When Zr<sub>Ta</sub> (site 2 of 3) in tetragonal TiTa<sub>3</sub>Mo<sub>4</sub> (P4/mmm) (1/12 substitution) is calculated with r2SCAN+SOC, the electronic density of states near the Fermi level (within about 0.4 eV) is 1.034 states/eV per atom.

We ran DFT-PBEsol on a (001) slab of tetragonal Al<sub>2</sub>MoO<sub>6</sub> (P4<sub>2</sub>/mnm) (12.9 Å slab) and found that its E<sub>vac</sub> − E<sub>VBM</sub> is 5.22 eV.

We ran mBEEF on Mg substituting for Au in KAuSe (Cmcm) (1 in 8) (remark: doubtful: it includes the strain energy of another functional's geometry) and found that its energy of substitution is 0.44 eV.

We ran DFT-r2SCAN on Pb<sub>In</sub> in hexagonal Y<sub>3</sub>Rh<sub>2</sub>AgIn<sub>3</sub> (P-62m) (x_Pb = 16.7%) and found that its electronic density of states near the Fermi level (within about 0.4 eV) is 0.537 states/eV per atom.

When Sn<sub>Ge</sub> (site 1 of 2) in ST12 Ge (1/48 substitution) is calculated with PBEsol0, the theoretical largest spacing between adjacent energy levels near the Fermi level is 1.614 eV and the theoretical energy gap between occupied and unoccupied states is 1.614 eV.

When Cu<sub>Ni</sub> in η-carbide-type Ti<sub>4</sub>Ni<sub>2</sub>O (1/8 substitution) is calculated with DFT-r2SCAN, the electronic density of states near the Fermi level (within about 0.4 eV) is 0.720 states/eV per atom, the spin polarization near E<sub>F</sub> is 17.46 %, the net μ<sub>spin</sub> per cell is 11.63 μB and the largest on-site spin moment is 0.527 μB.

We ran r2SCAN+rVV10 on N substituting for O (5-fold site) in Ba2CuWO6 (I4/mmm) (1 in 24) and found that its net μ<sub>spin</sub> per cell is 5 μB and its largest on-site spin moment is 0.804 μB.

We ran DFT-r2SCAN on a (110) slab of tetragonal TiTaNb<sub>2</sub>N<sub>4</sub> (P4mm) (6.5 Å slab) and found that its WF is 2.67 eV.

When CsNiBr3 (P63/mmc) is calculated with DFT (LDA), the net magnetic moment μ is 0.40 μB per atom.

When Y<sub>Pd</sub> in face-centered cubic Pd (1/27 substitution) is calculated with MS-PBEl, the electronic density of states near the Fermi level (within about 0.4 eV) is 1.463 states/eV per atom.

When a (10-10) slab of MnNi<sub>5</sub> (film thickness ca. 7 Å, Miller–Bravais indices {11-20} in the hexagonal parent, Co substitution at the outermost Ni positions) is calculated with DFT-PBEsol, the WF is 4.47 eV.

We ran DFT-r2SCAN on tetragonal ThOsSi<sub>3</sub> (I4mm) and found that its electronic density of states near the Fermi level (within about 0.4 eV) is 0.335 states/eV per atom.